At the r2SCAN meta-GGA level, a (10-17)-oriented surface of S3ScY in No. 161 shows an E_surf of 0.8 J m⁻².